Calculated properties

α-cristobalite SiO₂(101) surface with 4.9 single silanol groups/nm², reaction O-WF5* + tBuOH → O-WF4(OtBu)* + HF (co-reactant's ligand exchange; following O-H* + WF6 → O-WF5* + HF; the grafted W is bonded to one O of the surface), 1.63 nm² cell
functional: transition-state theory on HSE06-D3(BJ)//r²SCAN+rVV10 with a ωB97M-V cluster correction
remark: r2SCAN+rVV10 missed its lab check on barriers; a higher saddle may lie on the way
log10 of the rate constant of crossing the barrier in s⁻¹ (from the adsorbed state, 100 °C): -3.5
log10 of the rate constant of crossing the barrier in s⁻¹ (from the adsorbed state, 200 °C): -0.3
log10 of the rate constant of crossing the barrier in s⁻¹ (from the adsorbed state, 300 °C): 1.9
log10 of the rate constant of crossing the barrier in s⁻¹ (from the adsorbed state, 400 °C): 3.4

(CH₃)₃CNH₂(ads) on HfN(100) with Hf/N termination
functional: detailed balance with unit sticking on rev-vdW-DF2
remark: this method missed its lab check on binding energies
log10 of the desorption rate constant in s⁻¹ (200 °C): 4.2
log10 of the desorption rate constant in s⁻¹ (300 °C): 6.4
log10 of the desorption rate constant in s⁻¹ (400 °C): 7.9

the reaction AlCl3* → AlCl2* + Cl* on Al-terminated Al3Ti(110) precovered with 17.1 Al per nm², 1.4 nm² cell
functional: rev-vdW-DF2
remark: this method missed its lab check on clean surfaces' barriers
energy of the transition state relative to the gas-phase reactant: -1.11 eV
energy of the transition state less that on the clean surface, both relative to the gas: 0.71 eV

clean (0001)-oriented α-Al₂O₃ surface, F atom (bonded to Ti) of intact adsorbed TiF4, coverage 0.73 per nm²
functional: r²SCAN ΔSCF on r²SCAN+rVV10 geometries
remark: not checked against measurements; partly dissociated, with a bond stretched by over 18%; less sure, as electrons probably drifted into a level that the hole pulls down
core-level F 1s binding-energy shift (relative to F bonded to Ti in gaseous TiF4): -3.35 eV
final-state (screening) part of the F 1s shift (relative to F bonded to Ti in gaseous TiF4): -1.78 eV

intermetallic RhAl [Pm-3m], Sb diffusion via vacancies, starting from Sb on Rh's site and a vacancy of Rh, whose lowest pair has Sb moved to Al's site
functional: optB86b-vdW on r²SCAN geometries
remark: the same calculation in r2SCAN missed its lab check; may not be converged with the cell's size; an upper bound
activation energy of diffusion at a fixed vacancy concentration: 2.88 eV

a-InZnO (In:Zn = 1:3), In atom (bonded to 6 O; 3.37 Å from the defect) at interstitial H (charge +1; as a hydroxyl; nearest metals Zn at 2.2 Å, Zn at 2.3 Å, Zn at 2.5 Å, Zn at 2.7 Å and Zn at 2.7 Å)
functional: r²SCAN
remark: such values missed their lab check, which had only other elements; a learned potential made the glass
quadrupole coupling C_Q of ¹¹⁵In: -78 MHz
field-gradient asymmetry η: 0.43

Al(CH3CH(CH2)CH3)(iPr-amd) adsorbed on Al/Cu-terminated η2-CuAl(001) (axes b < c < a), iPr-amd: N,N'-diisopropylacetamidinate
functional: rev-vdW-DF2
remark: this method missed its lab check
formation energy (against Al(s), CH4(g), NH3(g) and H2(g)): 6.35 eV

hafnium oxide HfO₂ [Pca2₁], W at the Hf position, net spin 0 μB at charge +2 and 1 μB at charge +1
functional: r²SCAN
mass-weighted displacement ΔQ between the charge states (+2/+1): 1.92 amu^½ Å
largest displacement of an atom between the charge states (+2/+1): 0.12 Å